First-principles data

Calculations on ordered W0.75Mo0.25 in P2/m with r2SCAN meta-GGA yield an electric field gradient Vzz at Mo of 1.15 ×10²¹ V/m², a ηQ(Mo) of 0.34, an unsigned quadrupole coupling constant (QCC) of Mo of 0.610 MHz and a highest nuclear quadrupole resonance frequency of molybdenum of 0.179 MHz.
Calculations on InGa3Sn in P-1 with r2SCAN meta-GGA yield a Ga 4p PDOS per atom integrated over occupied states of 1.9, a centre of gravity of the occupied Ga 4p states with respect to the Fermi energy of -3.97 eV, a Sn 5s PDOS per atom integrated over occupied states of 1.5, a centre of gravity of the occupied Sn 5s states with respect to the Fermi energy of -6.69 eV, a Sn 5p PDOS per atom integrated over occupied states of 2.3 and a centre of gravity of the occupied Sn 5p states with respect to the Fermi energy of -3.05 eV.
Calculations on TiMnFeSb in F-43m with r2SCAN meta-GGA yield an ε′(633 nm) of 4.0 and an imaginary dielectric function ε2(633 nm) of 32.
Calculations on CuAuSi2 in P2/m with r2SCAN meta-GGA yield a Cu 3d PDOS per atom integrated over occupied states of 9.7, a centre of gravity of the occupied Cu 3d states with respect to the Fermi energy of -3.67 eV, an Au 5d PDOS per atom integrated over occupied states of 9.6, a centre of gravity of the occupied Au 5d states with respect to the Fermi energy of -5.70 eV, a Si 3p PDOS per atom integrated over occupied states of 3.0 and a centre of gravity of the occupied Si 3p states with respect to the Fermi energy of -4.42 eV.
Calculations on Rb4MgCdSn2 in C2/m with r2SCAN meta-GGA yield a first-neighbor distance r(Cd–Sn) of 2.78 Å, a first-neighbor distance r(Mg–Sn) of 2.78 Å and a Rb–Rb nearest-neighbor distance of 3.90 Å.
Calculations on C9H5ClN2O2 in P-1 with r2SCAN+rVV10 yield an electron effective mass in a direction tilted 11 degrees from the c axis of 8.1 m_0, an electron effective mass me* at 23° to [110] of 23 m_0 and an electron effective mass me* at 11° to [1−10] of 41 m_0.
With r2SCAN meta-GGA, we obtain for Cs2LiFe(CN)6 in Fm-3m a N 2p PDOS per atom integrated over occupied states of 3.6 and an occupied N 2p band center relative to the valence band maximum of -2.84 eV.
Calculations on Fe2TiV3(PO4)6 in P1 with r2SCAN+U yield an onset of opposite-spin states below the top of the valence band of 0.64 eV and a conduction band edge splitting ΔEc between spin channels of 1.01 eV.